DFT results

CdSc2CSn in #123
functional: MACE-MPA-0 (machine-learned potential)
stiffness matrix element C44: 55.86 GPa
VRH Poisson's ratio: 0.225
longitudinal wave speed c_L in a polycrystal: 5.106 km s⁻¹
transverse acoustic velocity v_T in polycrystalline form: 3.041 km s⁻¹
Debye temperature derived from elastic moduli: 379.0 K